Computed values

We ran r²SCAN with semicore states on an In atom (bonded to 6 O at 2.08 to 2.61 Å) in amorphous In-Ga-Zn oxide (In:Ga:Zn = 5:1:6) (defect-free, quenched sample 1) (remark: such values missed their lab check, which had only other elements; a learned potential made the glass) and found that its quadrupole coupling C_Q of ¹¹⁵In is 355 MHz.